transition-state theory on r2SCAN+rVV10 predicts that a single phosphorus adatom on a bare AlN(10-10) surface (remark: this method missed its lab check on barriers; the search for paths was incomplete; relaxed in another spin state, of nearly the same energy; assumes that the spin changes freely along the path) has a k_hop,2 per path, second-easiest direction (T = 25 °C) of 2.5e-22 s⁻¹, a k_hop,2 per path, second-easiest direction (T = 100 °C) of 2.6e-15 s⁻¹, a k_hop,2 per path, second-easiest direction (T = 250 °C) of 2.7e-07 s⁻¹ and a k_hop,2 per path, second-easiest direction (T = 400 °C) of 0.0074 s⁻¹. harmonic transition-state theory on r2SCAN+rVV10//rev-vdW-DF2 gives the reaction Al(C₂H₅)I₂* → AlI₂* + C₂H₅* on Al/Cu-terminated θ-CuAl₂(101) (remark: the same calculation in rev-vdW-DF2 missed its lab check on barriers) a log10(kf/s⁻¹) at 200 °C of 5.0, a log10(kf/s⁻¹) at 300 °C of 6.2, a log10(kf/s⁻¹) at 400 °C of 7.0, a log10 of the backward rate constant in site⁻¹ s⁻¹ at 300 °C and unit coverages of 8.6 and a log10 of the reactive sticking probability at 300 °C of 0.0. HSEsol gives a Ta–Ga defect pair (Ta_Sn–Ga_Sn) in rutile SnO₂ (minimum-energy configuration at every charge state) (remark: not checked against measurements) a lowest eigenvalue of the elastic dipole tensor in charge state 0 (positive for lattice expansion) of -12.5 eV, a P2 (q = 0), elastic dipole tensor eigenvalue with P1 ≤ P2 ≤ P3 (positive for expansion) of -10.6 eV and an elastic dipole tensor, max. principal value (q = 0, > 0 for expansion) of -5.6 eV. r²SCAN predicts that a Sr–N defect pair (Sr_La–N_O) in rhombohedral LaAlO₃ (charge +2, C1 symmetry, atom: the defect's N, with 2 O, 1 Al, 1 La and 1 Sr as neighbours) has an Einstein wavenumber ν̃_E in the stiffest direction with the remaining atoms held fixed of 736 cm⁻¹, a single-atom vibrational frequency along the axis of intermediate stiffness with all other atoms frozen of 639 cm⁻¹ and an Einstein wavenumber along the softest principal axis (all other atoms fixed) of 529 cm⁻¹. r2SCAN ΔSCF on r2SCAN+rVV10 geometries predicts that a C atom (bonded to H, O and C, and to O of the surface) of intact adsorbed benzaldehyde on hydroxylated monoclinic ZrO₂ (-111) facet with 4.5 μ-OH groups per nm² (areal coverage of 0.75 per square nanometer) (remark: not checked against measurements; a bond of the surface opens) has a core-level C 1s binding-energy shift (relative to C bonded to H, O and C in gaseous benzaldehyde) of -0.46 eV, an initial-state part of the C 1s shift (relative to C bonded to H, O and C in gaseous benzaldehyde) of 0.82 eV and a final-state (screening) part of the C 1s shift (relative to C bonded to H, O and C in gaseous benzaldehyde) of -1.28 eV. RPBE predicts that Ru diffusing along the Σ7 (321) grain boundary with symmetric tilt about [-111] in face-centred cubic Ir (remark: the same calculation in r2SCAN missed its lab check; not relaxed in its magnetic state) has an energy of the segregated solute minus that at its most stable site in bulk Ir of -0.02 eV. ωB97M-V//r2SCAN+rVV10 predicts that the ligand transfer O* + COCl2 → O-COCl* + Cl*, which hands Cl to a top Si atom (originally bonded to 4 O) on amorphous SiO2 with 1.4 free OH per nm² (1.45 nm² cell) (remark: not checked against measurements; one patch of a glass that a learned potential made; the site is in a strained three-membered ring; the surface is metastable, as it has a lower form) has an intrinsic activation energy (relative to the adsorbed reactant) of 1.71 eV, a saddle-point energy relative to the separated reactants of 1.13 eV, a reverse barrier of 2.63 eV and a max_(i<j) (Ej − Ei) along the reaction path of 1.71 eV. HSE predicts that a N interstitial defect (Nᵢ) in fluorite CaF₂ (most stable configuration on the diffusion path) (remark: not checked against measurements) has a relaxation volume ΔV_rel of the +1 charge state, Fermi energy at the valence band edge of 13.6 Å3 and a trace of the relaxation volume tensor for q = +1, EF at the CBM of 25.8 Å3. optB86b-vdW on r2SCAN geometries predicts that Mg migration by the vacancy mechanism in Ta2C (P-3m1) (on Ta's site, paired with a vacancy of Ta) (remark: not checked against measurements; activation energies built on it missed their lab check) has a barrier to migration parallel to the (001) plane of 3.59 eV, an upper limit on the migration energy for diffusion in all three dimensions of 6.21 eV and a highest saddle-point energy for solute jumps, relative to the most stable solute–vacancy pair of 2.63 eV. r2SCAN molecular dynamics gives the recoil ejection of HfF from the surface of initially bare monoclinic HfO2(-111), then modified (added HF: 3.1 per nm²) (kick along the outward normal to the group HfF as a whole, which has 5 Hf-O bonds to the surface and whose Hf lies 2.23 Å below the highest atom, 1.31 nm² cell at 0 K, one trajectory after a recoil of 25.49 eV) a rise in potential energy 10.3 fs into the simulation of 1.51 eV, a rise in potential energy 22.3 fs into the simulation of 3.85 eV, a rise in potential energy 32.8 fs into the simulation of 5.91 eV, a rise in potential energy 46.3 fs into the simulation of 9.30 eV, a rise in potential energy 61.3 fs into the simulation of 10.55 eV and a rise in potential energy 77.8 fs into the simulation of 11.70 eV. r²SCAN predicts that an O atom (bonded to 2 Ga and 1 Zn; 3.57 Å from the defect) at an O vacancy (charge +2; the missing O was bonded to 1 In, 2 Ga and 1 Zn; nearest metals Ga at 1.9 Å, Zn at 2.2 Å, In at 2.3 Å, Ga at 2.4 Å and Ga at 3.5 Å) in amorphous mixed oxide of indium, gallium and zinc in the atomic proportions 1:4:1 (remark: such values missed their lab check; a learned potential made the glass; includes a lasting rearrangement of the glass) has a ¹⁷O quadrupolar coupling constant C_Q of 3.89 MHz and an electric field gradient asymmetry parameter of 0.83. CCSD(T)//ωB97X-D3(BJ) gives the gas-phase formation of Nb(CH₃O)₂F₃ and HF from Nb(CH₃O)F₄ and CH₃OH by protonolysis (remark: the same calculation in ωB97M-V missed its lab check on transition metals' reaction enthalpies) a ΔH_rxn at 298 K of 6.9 kJ/mol.